Calculated properties

Within r2SCAN+U, NaCoCl<sub>4</sub> (space group P-1) is found to have an electron density of states mass of 11 m_e, an effective density of conduction states at 300 K of 8.8e+20 per cm³, a hole density of states mass of 10 m_e and an effective density of valence states at 300 K of 8.1e+20 per cm³.